| formula | symmetry | theory | remark | highest zone-center phonon [cm-1] |
|---|---|---|---|---|
| Ag3AuSe2 | R32 | PET-OMat-S (machine-learned potential) | without LO-TO splitting | 228 |